Computed values

[r2SCAN] Ag2In2Zr2Te5Se [Pm]: mean interatomic distance between tellurium and its 3 nearest neighbouring atoms = 2.912 Å, mean interatomic distance between selenium and its 3 nearest neighbouring atoms = 2.681 Å
[r2SCAN+D3(BJ)] Fe2Ta2Te5Se [Pm]: mean interatomic distance between tellurium and its 3 nearest neighbouring atoms = 2.746 Å, mean interatomic distance between selenium and its 3 nearest neighbouring atoms = 2.445 Å